Formula & Symmetry & Theory & Remark & Result & observed \\
\hline
Sr$_{2}$ZnN$_{2}$ & I4/mmm & r²SCAN+rVV10 & - & calculated minimum direct band gap 1.11 eV & - \\
HgTe & Pnma & r²SCAN+D4 & - & crystallographic density D$_{x}$ 8.14 g/cm3; E$_{hull}$ (compound itself excluded from the hull) 80 meV per atom & HgTe (cubic, F-43m): density = 8.09 g/cm³ \\
MgOs$_{2}$O$_{6}$ & P4$_{2}$/mnm & r²SCAN & - & maximum local magnetic moment 1.03 μ_B; J$_{s}$ 0.00 T; ferromagnetic stabilization energy relative to the lowest competing magnetic order -145 meV per magnetic atom & - \\
Na3Ni2CoO6 & C2/m & r²SCAN+U & the magnetic order is undecided & magnetization M 0.0 μB/atom & - \\
Ba$_{3}$LuS$_{4}$Cl & I4/mcm & r²SCAN & - & calculated minimum direct band gap 3.23 eV & - \\
Cu2(OH)3Cl & P21/m & r²SCAN+rVV10 & - & maximum local magnetic moment 0.69 μ_B; J$_{s}$ 0.00 T; ferromagnetic stabilization energy relative to the lowest competing magnetic order -8 meV per magnetic atom & - \\
LiZnAl$_{4}$Sb$_{5}$ & I-4 & r²SCAN & - & crystallographic density D$_{x}$ 4.39 g/cm3; E$_{hull}$ (compound itself excluded from the hull) 24 meV per atom; E$_{coh}$ 3.04 eV/atom & - \\
BaCd(SO$_{4}$)$_{2}$ & C2/m & HSE06 & - & average volume per atom 16 Å^3/atom & - \\
RuOsAs$_{4}$ & P2/m & r²SCAN & - & magnetization M 0.0 μB/atom & - \\
NaLi$_{3}$SiS$_{4}$ & Aea2 & r²SCANh & - & ΔE$_{f}$ -1.3 eV/atom & - \\
Li$_{2}$MnBr$_{4}$ & Cmmm & r²SCAN+U+rVV10 & - & maximum local magnetic moment 4.56 μ_B; J$_{s}$ 0.00 T; ferromagnetic stabilization energy relative to the lowest competing magnetic order -1 meV per magnetic atom & - \\
AgRhF$_{6}$ & P-1 & r²SCAN & - & maximum local magnetic moment 0.69 μ_B; J$_{s}$ 0.22 T; ferromagnetic stabilization energy relative to the lowest competing magnetic order 7 meV per magnetic atom & - \\
Co$_{3}$Mn$_{7}$O$_{16}$ & Pm & r²SCAN+U & - & average volume per atom 10 Å^3/atom & - \\
MnV3O(OH)10·H2O & Pc & r²SCAN+U+rVV10 & - & average volume per atom 8 Å^3/atom & - \\
ThRu$_{3}$Si$_{2}$ & P6/mmm & r²SCAN & - & magnetization M 0.0 μB/atom & - \\
LaRh$_{2}$O$_{6}$ & P-31m & r²SCAN & - & maximum local magnetic moment 0.68 μ_B; J$_{s}$ 0.00 T; ferromagnetic stabilization energy relative to the lowest competing magnetic order -3 meV per magnetic atom & - \\